DFT results

| Formula | Space group | Case | Functional | Remark | Result |
|---|---|---|---|---|---|
| Ga2O3 in the amorphous phase | - | O atom (neighbours Ga at 1.83 Å (which has 4 O), Ga at 1.89 Å (5 O), Ga at 2.14 Å (5 O); 1.59 Å from the defect) at an O vacancy (charge +2; the missing O was bonded to 3 Ga; nearest metals Ga at 1.4 Å, Ga at 2.0 Å, Ga at 2.3 Å, Ga at 2.7 Å and Ga at 3.3 Å) | DFT (r2SCAN) | not checked against measurements; a learned potential made the glass; without the cell's charged background, about 0.2 eV higher per unit of positive charge; with the core hole its sign may differ | ΔEB(O 1s, initial state) with respect to the pristine-film O average -0.60 eV; O 1s binding energy shift in the initial-state approximation, relative to the same atom without the defect -0.75 eV |
| heavily lead-doped GaN (P63mc, 6.25% of the gallium replaced, 2.7×10²¹ dopant atoms/cm³) | - | neutral dopants in a periodic supercell, undoped r2SCAN lattice parameters, without SOC | HSE06 on r2SCAN geometries | not checked against measurements; its carriers are neither clearly free nor bound | ΔE_VBM (doped minus undoped, host cores aligned) 0.022 eV; spectral weight retained by the valence band edge 83 %; VBM weight on Pb 3.0 % |
| reaction Co(iPr-dad)2* → Co(CH3CH(CH3)NCHCNCH(CH3)CH3)(iPr-dad)* + H* on Co/Si-terminated CoSi(100) precovered with 5.1 Cl per nm² | - | 1.56 nm² cell, iPr-dad: 1,4-diisopropyl-1,4-diazabutadiene | optB88-vdW//rev-vdW-DF2 | the same calculation in rev-vdW-DF2 missed its lab check on clean surfaces' barriers; the barrier may be far too high, as the path may not begin at the reactant's lowest pose; it binds differently on the clean surface | transition-state energy relative to that on the clean surface, both referenced to the gas phase -0.03 eV |
| C_O in the Mo(110)–m-HfO2(010)–Mo(110) capacitor stack | - | N = 9.4×10¹³ cm⁻², m-HfO2 site coordinated to 3 Hf, 9.8 Å from the electrode's outermost plane at interface 1 | LAK | one site in one model; a lone defect's would differ; not checked against measurements | defect formation energy (DFE) at the electrode's EF, w.r.t. C(graphite) and molecular O2 8.21 eV |
| the reaction AlHI2* → AlHI* + I* on Al/Cu-terminated θ-CuAl2(101) | - | - | rev-vdW-DF2 | this method missed its lab check | activation energy (Ea) relative to the adsorbed reactant state 0.00 eV; apparent activation barrier, referenced to the gas-phase reactant -1.75 eV |
| zircon-type HfO4Si | - | Si(Hf)-Si(Hf) associate, minimum-energy configuration at every charge state | hybrid DFT (HSE06) | not checked against measurements | relaxation volume ΔV_rel of the -2 charge state, Fermi energy at the valence band edge 11.9 Å^3; relaxation volume in charge state -2 with the Fermi level at the conduction band minimum 4.0 Å^3; strain derivative of the defect formation energy, dE_f/dε, for biaxial tension in the (001) plane, q = -2, EF at the VBM -152 meV/%; rate of change of the formation energy with uniaxial-stress tensile strain along [100], q = -2, Fermi energy at the valence band edge, lowest value over orientations -76 meV/%; max. dE_f/dε over orientations (uniaxial stress ∥ [100], tensile ε > 0, q = -2, EF = E_VBM) -68 meV/% |
| bare GaAs(110) | - | O atom (bonded to Ru) of intact adsorbed RuO4, coverage 0.74 per nm² | PBEsol ΔSCF on r2SCAN+rVV10 geometries | not checked against measurements; partly dissociated, with a bond stretched by over 18%; a bond of the surface opens; less sure, as electrons probably drifted into a level that the hole pulls down | O 1s core-electron binding energy shift (ΔCEBE) relative to O bound to Ru in an isolated RuO4 molecule -3.88 eV |
| initially clean Al(111) with 10.9 Cl atoms added per nm² | - | recoil ejection of AlCl from the surface, kick along the outward normal to the group fragment of 1 Al and 1 Cl as a whole with ligands that it shared with its neighbours, which has 7 Al-Al and 1 Cl-Al bonds to the surface and whose Al lies 5.66 Å below the highest atom, 0.83 nm² cell at 0 K, one trajectory after a recoil of 3.125 eV | r2SCAN molecular dynamics | - | largest displacement in the slab (as the fragment of 1 Al and 1 Cl comes clear) 1.08 Å |
| Si–Si bond cleavage in the SiGe cluster model Si(OH)3-Si(SiH3)(GeH3)2 by OH⁻ in aqueous solution | - | 1 M etchant, 3 more waters treated explicitly, associative channel | PBE0-D3(BJ)/SMD//B3LYP-D4 | this method missed its lab check | Gibbs free energy of activation ΔG‡ at 25 °C for the greatest climb from the reactants or any previously reached minimum 62.4 kJ mol⁻¹; base-10 logarithm of the per-bond Eyring rate in s⁻¹ at 25 °C and an etchant concentration of 1 mol L⁻¹ 1.9 |
| amorphous mixed oxide of indium, gallium and zinc in the atomic proportions 3:2:1 | - | O atom (bonded to 1 In and 2 Ga; 3.13 Å from the defect) at an O vacancy (charge +2; the missing O was bonded to 2 In and 1 Ga; nearest metals Ga at 2.3 Å, In at 2.5 Å, In at 2.6 Å, Zn at 2.9 Å and In at 3.1 Å) | DFT (r2SCAN) | not checked against measurements; a learned potential made the glass; without the cell's charged background, about 0.2 eV higher per unit of positive charge; with the core hole its sign may differ | ΔEB(O 1s, initial state) with respect to the pristine-film O average 0.00 eV; O 1s binding energy shift in the initial-state approximation, relative to the same atom without the defect 0.04 eV |
| Mo3Si | Pm-3n | Ru on Si's site | DFT (r2SCAN) | not checked against measurements | solution energy of Ru relative to bulk Ru and bulk Si 1.85 eV |
| reaction Ni(tmeda)Cl2* → Ni(CH3N(CH3)CH2CHN(CH3)CH3)Cl2* + H* on Al/Ni-terminated NiAl(110) precovered with 21.9 Ni per nm² | - | 1.64 nm² cell, tmeda: tetramethylethylenediamine | harmonic transition-state theory on optB88-vdW//rev-vdW-DF2 | the same calculation in rev-vdW-DF2 missed its lab check on clean surfaces' barriers; the program warned about an electronic state; an adsorbed state may be short-lived; the barrier may be too low, as DFT didn't follow the whole path; may be too fast, as any rise to the separated fragments isn't counted | log10 k_fwd (s⁻¹) at 200 °C 0.6; log10 k_fwd (s⁻¹) at 300 °C 2.8; log10 k_fwd (s⁻¹) at 400 °C 4.3 |